a N3≡Ga• dangling bond near the Si₃N₄/Al₀.₂₅Ga₀.₇₅N polar-face interfaces (0.6 Å into the Al0.25Ga0.75N from interface 1, the metal face, (0001), of Al0.25Ga0.75N against Si3N4, total charge 0, reaction: Ga-H + HF → Ga-F + H2) was studied in HISS (remark: one path at one site in one model; the bonds that change differ from those named; the start was held apart, and is no minimum; not checked against measurements), where its EIS − [E(neutral passivated site) + E(HF, gas)] equals 2.03 eV.